## CO2 [Pbcn, no. 60]
HSE06+D3 results
energy relative to the P42/mnm structure: 4.77 meV/atom

## CSe2 [P-3m1]
RPA@r2SCAN results
energy relative to the P42/mnm structure: 784.9 meV/atom